r2SCAN predicts that the (100) surface of Zr4Ni5Sn4 (P-43m) has a work function of 3.86 eV. r2SCAN gives the (0001) surface of bismuth monotelluride (BiTe) (R-3m) a work function of 5.26 eV. r2SCAN gives the (210) surface of Si3 Ti2 Zr3 (Pnma) a work function of 3.32 eV. r2SCAN gives the (110) surface of Ge3 Pd5 (C2/c) a work function of 4.67 eV. PBEsol gives the (0001) surface of B12 V5 (P6/mmm) a work function of 6.47 eV. r2SCAN predicts that the (101) surface of B2 Ni1 W1 (Cmcm) has a work function of 4.92 eV. r2SCAN gives the (0001) surface of hexagonal Ni2In (no spin) a work function of 4.25 eV. r2SCAN gives the (210) surface of As1 Ni1 Zn1 (F-43m) (no spin) a work function of 4.51 eV.